Calculated properties

formula	symmetry	case	functional	remark	Arrhenius activation energy at 300 °C of the net-transport (not tracer) diffusivity of Li [eV]	log10 of the net-transport (not tracer) diffusivity of Li in cm²/s at 100 °C	log10 of the net-transport (not tracer) diffusivity of Li in cm²/s at 300 °C	log10 of the net-transport (not tracer) diffusivity of Li in cm²/s at 400 °C
Al₃Li	Pm3̄m, #221	off-stoichiometric, +0.2 at.% Li	PBEsol + transition-state theory with r²SCAN vibrations	the same calculation in r2SCAN missed its lab check on diffusion in compounds; a lower path may exist	1.87	-24.3	-16.2	-13.8